Calculated properties

PBEsol gives a (010)-oriented surface of RhCoPt$_2$ in C2/m (6.7 Å thick) a work function of 4.92 eV.
PBEsol gives a (10-11)-oriented surface of Ag$_4$Te$_3$ in R-3m (7.2 Å thick) a work function of 5.06 eV.
PBEsol gives a (0001)-oriented surface of hexagonal tantalum disilicide (10.9 Å thick) a work function of 4.24 eV. When TaSi2 (P6222) is measured, the work function is 4.71 eV (298 K).
vdW-DF-cx gives the (100) surface of HfWO4 in I-4m2 (4.0 Å film) a work function of 3.72 eV.